DFT results

formula & system & functional & remark & quadrupole coupling C_Q of ¹⁷O [MHz] \\
\hline
underdense amorphous InGaZnO4 of density 4.75 g/cm³ & O atom (bonded to 2 In and 1 Ga at 1.89 to 2.15 Å), defect-free, quenched sample 6 & LAK on r2SCAN geometries & such values missed their lab check; a learned potential made the glass & 4.88 \\